Compound, Case, Functional, Result
4H-SiC, "erbium-on-carbon substitution, Wyckoff 2a site, 4-fold coordinated by Si, mean neighbour distance 1.89 Å", DFT-HSE06, nearest-neighbor Er-C distance (charge state +5) 2.47 angstrom; displacement of Er from the lattice site in charge state +5 1.03 angstrom; nearest-neighbor Er-C distance (charge state +4) 2.46 angstrom; displacement of Er from the lattice site in charge state +4 1.02 angstrom; nearest-neighbor Er-Si distance (charge state +3) 2.35 angstrom; displacement of Er from the lattice site in charge state +3 1.02 angstrom
cubic diamond (carbon), substitutional erbium, DFT-r2SCAN, nearest-neighbor Er-C distance (charge state -1) 1.94 angstrom; displacement of Er from the lattice site in charge state -1 0.11 angstrom